Calculated properties

When HfSi2C3 (Cmc2_1) is calculated with DFT-PBEsol, the arithmetic mean of the Voigt and Reuss shear moduli is 89.53 GPa, the Young's modulus (Voigt–Reuss–Hill average) is 233.5 GPa, the Voigt-Reuss-Hill Poisson ratio ν_VRH is 0.304, the longitudinal sound velocity v_l (polycrystalline) is 7.055 km/s, the polycrystalline transverse sound velocity is 3.745 km/s and the Debye temperature derived from elastic moduli is 548.3 K.

We ran DFT-PBE on MgPdF4 (Cmmm) and found that its N(E) within ~0.2 eV of E_F is 0.910 states/eV per atom.